{"compound": "InGaZnO₄ with an amorphous structure", "system": "O atom (neighbours Ga at 1.84 Å (which has 4 O), Zn at 1.93 Å (4 O), Zn at 2.05 Å (4 O); 2.95 Å from the defect) at an O vacancy (charge 0; the missing O was bonded to 1 Ga and 3 Zn; nearest metals Zn at 1.7 Å, Zn at 1.8 Å, Ga at 1.8 Å, Zn at 2.6 Å and In at 3.4 Å), spectral broadening 1 eV, measured ZnO peak used as the energy calibration standard", "method": "r2SCAN with a full core hole", "remark": "not checked against measurements; a learned potential made the glass", "absolute height of the 1st of 4 peaks in the oxygen K-edge absorption spectrum [Mb]": 1.26, "O K-edge XAS peak cross-section (peak 2 of 4) [Mb]": 0.85, "peak absorption cross section σ_peak at the oxygen K edge (3rd peak out of 4) [Mb]": 0.77, "cross section at the 4th of 4 maxima in the O K-edge XANES [Mb]": 0.37}